Computed values

LDA run on PtTiNb₂S₈ (P3m1), -1.2% (0001) biaxial strain finished: density of states within about 0.4 eV of the Fermi level = 0.369 states/eV per atom, energy relative to the unstrained cell = 3.203 meV/atom, mean in-plane stress, positive in tension = -2.517 GPa